When Si(111), Cl-capped at every top Si atom, with F in place of 5.2 Cl per nm² (1.15 nm^2 surface supercell) is calculated with r²SCAN+rVV10 (remark: from a provisional projection), the average back-bond ICOHP to Si before surface modification (bonds that stay intact, surface Si that receives 1 added F) is -5.52 eV and the back-bond strength as mean ICOHP after modification, intact Si–Si bonds of surface Si bonded to 1 added F is -5.68 eV.